Q: What does HSE06 give for the (1 0 0) surface of In2Mg2Ca3 in Immm, #71 (9.3 Å thick layer)?
A: The work function is 2.76 eV.

Q: What does r2SCAN give for the (1 0 0) surface of Al4Ni3Pt in I4/mmm, #139 (4.1 Å thick layer)?
A: The work function is 4.85 eV.

Task: estimate the r²SCAN+SOC result for the (110) surface of Hf3CuC in Cmcm (12.6 Å film).
Answer: work function 3.20 eV

Q: What does r2SCAN give for the (1 0 0) surface of MoHf2Si2 in P4/mbm, #127 (9.9 Å thick layer)?
A: The work function is 4.11 eV.

Task: estimate the r2SCAN result for the (1 1 0) surface of Sn2In3Ni5 in Cmcm, #63 (7.9 Å thick layer).
Answer: work function 4.34 eV

Q: What does HISS give for the (1 0 0) surface of Pd3Se2 in Cmcm, #63 (5.4 Å thick layer)?
A: The work function is 5.16 eV.

Task: estimate the HSE06 result for the (1 0 1) surface of GaZn4Ca5 in P4/mmm, #123 (10.6 Å thick layer).
Answer: work function 3.02 eV

Task: estimate the HSE06 result for the (1 1 0) surface of AlIr2W in P4/mmm, #123 (8.0 Å thick layer).
Answer: work function 4.82 eV